{"formula": "bare W(110)", "case": "reaction HfCl4 → HfCl3* + Cl* at a full inhibitor layer of benzenethiol (bound by PhSH → C6H5* + S* + ½ H2; 2.0 per nm²), 1.48 nm² cell, gas at 10 Pa", "xc": "transition-state theory on rev-vdW-DF2//r²SCAN+rVV10", "remark": "not checked against measurements; with estimated vibrations", "Arrhenius activation energy of the reaction from the adsorbed state (250 °C) [eV]": 0.22, "log10 of the rate constant of the reaction from the adsorbed state in s⁻¹ (250 °C)": 11.0, "log10 of the reverse rate constant in s⁻¹ (250 °C)": 11.8, "log10 of the forward rate per site in s⁻¹, ignoring the reverse reaction (250 °C)": 4.1}
{"formula": "the Ti adatom on Si-terminated C49 TiSi2(010)", "case": "ideal cut, lowest-energy termination", "xc": "r2SCAN meta-GGA", "remark": "not checked against measurements; its lowest form is Si vacancy plus Ti on Si's site plus 2 × Si adatom; a lower path may exist; this ideal face wouldn't be stable in equilibrium", "Vineyard attempt frequency (along [100]) [THz]": 16, "magnitude of the saddle's imaginary frequency (along [100]) [THz]": 1.1}
{"formula": "HCl on Al/Sc-terminated Al3Sc(111) with 8.6 preadsorbed Cl atoms/nm²", "case": "in-plane cell area 1.16 nm²", "xc": "rev-vdW-DF2", "Cl-H bond length within the adsorbate [Å]": 1.30}
{"formula": "the reaction Cu(dmap)2* → Cu(CH3N(CH3)CH2CH(CH2)O)(dmap)* + H* on Al-terminated θ-CuAl2(001) precovered with 15.9 Al per nm²", "case": "1.83 nm² cell, dmap: 1-dimethylamino-2-propoxide", "xc": "RPBE//rev-vdW-DF2", "remark": "an adsorbed state may be short-lived; the surface itself rearranges; only an estimate, as no saddle converged", "activation barrier from the adsorbed reactant [eV]": 2.56}
{"formula": "HF-mediated Si–O bond hydrolysis in Si(OH)2F–OSi(OH)3 (SiO2 cluster model) in water", "case": "3 extra explicit H2O, [etchant] = 1 M, associative pathway", "xc": "ωB97M-V/C-PCM//B3LYP-D4", "remark": "this method missed its lab check", "Gibbs energy of the reactant complex relative to the separated reactants (25 °C) [kJ/mol]": 22.9, "Gibbs energy of the intermediate relative to the separated reactants (adduct, 25 °C) [kJ/mol]": 47.1, "Gibbs energy of the second transition state relative to the separated reactants (Si-O breaks and 3 H transfers, 25 °C) [kJ/mol]": 90.9, "Gibbs energy of the product complex relative to the separated reactants (25 °C) [kJ/mol]": 30.4}
{"formula": "As2Se3 in the amorphous state", "case": "reaction As-As + H2O → As-OH + H-As of one molecule with one As-As bond, at one 2.52 Å bond picked for a low transition state, with the attacked As bonded to 2 Se and 1 As, and the leaving As to 2 Se and 1 As at angles of 86° and 96° to the bond", "xc": "r²SCAN+rVV10", "remark": "a learned potential made the glass", "calculated gap of the cell at Γ (before the molecule comes) [eV]": 1.42, "calculated gap of the cell at Γ (with the molecule beside it, before it reacts) [eV]": 1.24, "calculated gap of the cell at Γ (in the product) [eV]": 1.36}
{"formula": "a-SiO2 (4.1 OH/nm²)", "case": "reaction O-H* + MoO2Cl2 → O-MoO2Cl* + HCl at a full inhibitor layer of butylphosphonic acid (bound by BuPO3H2 + OH* → PC4H10O3* + H2O; 3.4 per nm²), at a gas pressure of 10 Pa, in a 1.45 nm² simulation cell", "xc": "transition-state theory on HSE06-D3(BJ)//r²SCAN+rVV10", "remark": "not checked against measurements; an unconfirmed saddle; one patch of a glass that a learned potential made; the separated products may be too high; the slab has a lower form; with estimated vibrations", "log10 of the net rate per site in s⁻¹, ignoring competing reactions (250 °C)": -13.1, "log10 of the net rate per site in s⁻¹, ignoring competing reactions (400 °C)": -10.2, "log10 of the net rate per site in s⁻¹, ignoring competing reactions (550 °C)": -8.4}
{"formula": "Ir(111), with a quarter layer of O in fcc hollows (2×2)", "case": "reacted B2H6 (split into B2H4 (on Ir and O) and 2 × H (on Ir)), coverage 0.98 per nm²", "xc": "r²SCAN on r²SCAN+rVV10 geometries", "remark": "other products may be lower", "work function with the adsorbate [eV]": 6.01}
{"formula": "single S atom adsorbed on suspended single-layer black phosphorus", "xc": "HSE06 hybrid DFT", "remark": "not checked against measurements", "formation energy when neutral (from α-S) [eV]": 0.04}
{"formula": "amorphous InGaZnO4", "case": "Zn atom (bonded to 4 O; 3.72 Å from the defect) at interstitial H (charge -1; as a hydroxyl; nearest metals Zn at 2.4 Å, Ga at 2.5 Å, Ga at 2.5 Å, In at 2.7 Å and Zn at 3.2 Å)", "xc": "LAK on r²SCAN geometries", "remark": "such values missed their lab check; a learned potential made the glass; metals trap two of the electrons, and in HSE06 such forms are almost never as stable as charge +1; includes a lasting rearrangement of the glass", "quadrupole coupling C_Q of ⁶⁷Zn [MHz]": 16.6}
{"formula": "dissociative electron attachment to gas-phase CF3CF2CHF2 yielding F⁻ and CHF2CFCF3", "case": "parent molecule: 1,1,1,2,2,3,3-heptafluoropropane", "xc": "PBE0-D3(BJ)//ωB97X-D3(BJ)", "remark": "not checked against measurements", "thermochemical threshold energy at 0 K [eV]": 1.56}
{"formula": "aluminum nitride (AlN)", "sg": "P63mc", "case": "wurtzite, equibiaxial tensile strain in the (11-20) plane, out-of-plane stress relaxed", "xc": "RPBE", "mean in-plane true stress (at 12% biaxial strain) [GPa]": 33.6, "mean in-plane true stress (at 14% biaxial strain) [GPa]": 35.5, "mean in-plane true stress (at 16% biaxial strain) [GPa]": 35.9, "mean in-plane true stress (at 17% biaxial strain) [GPa]": 35.9, "mean in-plane true stress (at 18% biaxial strain) [GPa]": 16.5}